Computed values

1. aqueous [Sn(NH3)(OH)(H2O)2]⁺ ion, sawhorse geometry, spin singlet: B3LYP-D4/C-PCM with 12 explicit outer waters mean bond length from Sn to ammonia 2.331 Å, mean bond length from Sn to hydroxide 2.101 Å, mean bond length from Sn to water 2.541 Å, number of hydrogen bonds donated to the outer waters 7, number of hydrogen bonds accepted from the outer waters 3